{"formula": "amorphous SiO2 with 4.1 OH/nm²", "case": "reaction O-H* + HfCp2Cl2 → O-Hf(C5H5)Cl2* + CpH (HfCp2Cl2 = dichlorobis(cyclopentadienyl)hafnium) at a full inhibitor layer of acetic acid (bound by AcOH + OH* → C2H3O2* + H2O; 3.4 per nm²), simulation cell cross-section 1.45 nm²", "xc": "optB88-vdW//r2SCAN+rVV10", "remark": "not checked against measurements; a spectator ligand has slipped on or left its metal; one patch of a glass that a learned potential made; the slab has a lower form", "transition-state energy referenced to the reactants at infinite separation [eV]": 2.26, "ETS − EIS, with the adsorbed state as initial state (IS) [eV]": 3.42, "transition-state destabilization by the inhibitor (positive if raised), inhibited minus uninhibited surface at their respective best sites [eV]": 2.34, "adsorbed-product state energy with respect to the isolated reactants [eV]": 0.93}